formula	symmetry	method	lattice parameter a [Å]	lattice parameter b [Å]	lattice parameter c [Å]
ordered Sn0.3Ge0.4Si0.3	No. 8	r²SCAN	13.72	4.162	10.15